HfZrTi2Si4 (Pmmm), at 12 GPa | vdW-DF-C09 | calculated band gap Eg: 0.00 eV
CoAu2Cu (C2/m), +1% biaxial strain in the (100) plane | GGA-PBEsol | mean atomic volume: 14.5 A^3/atom
Ruddlesden-Popper Sr2ZrO4, at 4 GPa | HSE06@PBE | calculated minimum direct energy gap: 5.291 eV
SiSBr2 (C2/m) | rVV10 | E_form: -0.29 eV per atom
2H-ScCuO2 (P63/mmc), -2.4% biaxial strain in the (10-10) plane | r²SCAN (remark: without LO-TO splitting) | highest Γ-point phonon frequency: 798 cm^-1
WMoSSe3 (P3m1), +3% biaxial strain in the (0001) plane | PBE+D3(BJ) | E_strain: 24.17 meV atom⁻¹ | mean biaxial stress (tension positive): 6.517 GPa
ScMoC2 (P63/mmc) | PET-OMat-S (machine-learned potential) (remark: without LO-TO splitting) | highest Γ-point phonon frequency: 645 cm^-1
CdZn2S2Te (P3m1), +1% biaxial strain in the (11-20) plane, other dimensions held | Stillinger-Weber (force field) | E_strain: 2.786 meV atom⁻¹ | mean biaxial stress (tension positive): 1.798 GPa